DFT results

gaseous SiCl2(NEt2), name: dichloro(diethylamido)silicon; ωB97X-D3(BJ); charge on the Si atom from Hirshfeld population analysis (HPA): 0.28 e; Hirshfeld atomic charge of each Cl: -0.13 e; sum of Hirshfeld atomic charges over the diethylamido ligand: -0.02 e; Si Hirshfeld spin population: 0.62; Hirshfeld spin population ρ_spin of each Cl: 0.10; Hirshfeld spin on the diethylamide ligand: 0.16